According to DFT-r2SCAN, Ca2BiAsO6 in No. 36 has a Hill-averaged shear modulus G_H of 32.87 GPa, a Young's modulus (Voigt–Reuss–Hill average) of 85.68 GPa, a Poisson's ratio (Hill) of 0.303, a polycrystalline P-wave velocity of 4.744 km/s, a v_t (polycrystal) of 2.521 km/s and a Debye characteristic temperature from elastic data of 341.8 K.
According to DFT-HSE06, Cu2ZnO4 in No. 160 has a D(E) averaged from about 0.4 eV below to about 0.4 eV above E_F of 0.376 states/eV per atom.